Calculated properties

formula & symmetry & theory & bulk modulus in the Reuss approximation at 300 K computed with a machine-learned force field [GPa] \\
\hline
Ba₂ZnO₃ & C2/c & a learned potential, Reuss's bound at 300 K, on a structure that the potential relaxed and DFT didn't & 79.7 \\